DFT results

Ca2AuAs (Fm-3m, no. 225) ((110) biaxial strain, ε = -3%) was studied in DFT (PBEsol), where its lowest optical phonon at the zone centre (negative if imaginary) equals 57.16 cm⁻¹.
SrLaGaO4 (I4mm, no. 107) was studied in DFT (PBEsol), where its lowest optical phonon at the zone centre (negative if imaginary) equals 91.43 cm⁻¹.
Fe3Au (Pm-3m, no. 221) was studied in EAM (force field), where its lowest optical phonon at the zone centre (negative if imaginary) equals 124.9 cm⁻¹.
Within DFT (PBEsol), SbGaPAs (Pmm2, no. 25) is found to have a lowest optical phonon at the zone centre (negative if imaginary) of 35.88 cm⁻¹.